First-principles data

- dried a-SiO2 with strained, exposed Si sites and 1.4 free OH/nm², Si3H8 adsorbed, 1.45 nm² periodic slab model: rev-vdW-DF2//r²SCAN+rVV10 (remark: not checked against measurements; one patch of a glass that a learned potential made; the slab has a lower form) molecular adsorption energy (negative if bound) -0.52 eV
- clean (110) facet of W, bis(tert-butylimido)bis(dimethylamido)molybdenum adsorbed on a full inhibitor layer of trimethoxy(propyl)silane (bound by Si(nPr)(OMe)3 → SiC5H13O2* + CH2O* + ½ H2; 2.0 per nm²), less one molecule per cell,, 1.48 nm² periodic slab model: r²SCAN+rVV10 (remark: not checked against measurements; the reference layer relaxed to a lower form) molecular adsorption energy (negative if bound) -1.95 eV
- a-HfO2 with an OH site density of 6.7 sites/nm², bis(cyclopentadienyl)dimethylhafnium adsorbed on a full inhibitor layer of acetylacetone (enol) (bound by Hacac + OH* → C5H7O2* + H2O; 3.3 per nm²), less one molecule per cell,, 1.19 nm² periodic slab model: rev-vdW-DF2//r²SCAN+rVV10 (remark: not checked against measurements; one patch of a glass that a learned potential made) molecular adsorption energy (negative if bound) -0.54 eV
- clean (110) facet of Mo, MoO2Br2 adsorbed on a full inhibitor layer of aniline (bound by aniline → C6H6N* + ½ H2; 2.6 per nm²), 1.54 nm² periodic slab model: rev-vdW-DF2//r²SCAN+rVV10 (remark: not checked against measurements; the adsorbed precursor has a lower state, perhaps behind a barrier; the inhibitors move aside, over an unknown barrier) molecular adsorption energy (negative if bound) -0.91 eV